{"compound": "KCuTe", "space_group": "P63/mmc", "method": "r²SCAN+rVV10", "net spin moment [Bohr magnetons per atom]": 0.00}
{"compound": "Sr2YPSe6", "space_group": "P-1", "method": "r2SCAN meta-GGA", "net spin moment [Bohr magnetons per atom]": 0.00}